Calculated properties

- (0001) face of beta-Si3N4 carrying 6.0 NH2 and 6.0 NH groups per square nanometer, etch step (*N)ZrF3 + HCl(g) → *NH + ZrClF3(g) (HCl breaking the last Zr-N back bond; once the site has reacted with 2 HF; Zr in place of the reacting Si atom; the site also has a dative bond to *NH2), 1.50 nm² cell: r2SCAN+rVV10 length of the new N-H bond in the product 1.01 Å